B-Nb2O5 was studied in DFT-r2SCAN, where its cV(298 K) equals 0.489 J/g·K.

Within r2SCAN with spin–orbit coupling, p-type carriers in P-Cu2MoS4 (remark: The undoped crystal's own electrons and holes change the coefficient by 10 μV/K or more up to 10¹⁸ per cm³ at 900 K, and the second set's often at heavier doping and lower temperature too. Those values hang on the gap, and on giving electrons and holes the same relaxation time. r2SCAN usually makes a gap too narrow. HSE06 gives these bands a gap of 1.82 eV) is found to have a Seebeck coefficient at 900 K and a carrier concentration of 1e+18 cm⁻³ of 643 μV K⁻¹, a Seebeck coefficient at 900 K and a carrier concentration of 1e+19 cm⁻³ of 572 μV K⁻¹, a Seebeck coefficient at 900 K and a carrier concentration of 1e+20 cm⁻³ of 376 μV K⁻¹ and a Seebeck coefficient at 900 K and a carrier concentration of 1e+21 cm⁻³ of 188 μV K⁻¹.

HfMoSi (space group Pnma, orthorhombic) was studied in DFT-r2SCAN, where its linear thermal expansion coefficient αa at room temperature equals 6.3 ppm/°C, its thermal expansion coefficient along the b axis at room temperature equals 6.7 ppm/°C and its axial thermal expansivity αc at room temperature equals 5.4 ppm/°C.

Na5Er4Si4O16F (space group I-4, tetragonal) was studied in DFT-r2SCAN, where its rms thermal displacement of Na atoms parallel to c at 298 K equals 0.154 angstrom, its square root of the mean-square displacement (MSD) of Na along an axis normal to c at 298 K equals 0.103 angstrom, its rms thermal displacement of Er atoms parallel to c at 298 K equals 0.067 angstrom, its square root of the mean-square displacement (MSD) of Er along an axis normal to c at 298 K equals 0.063 angstrom, its rms thermal displacement of Si atoms parallel to c at 298 K equals 0.060 angstrom and its square root of the mean-square displacement (MSD) of Si along an axis normal to c at 298 K equals 0.066 angstrom.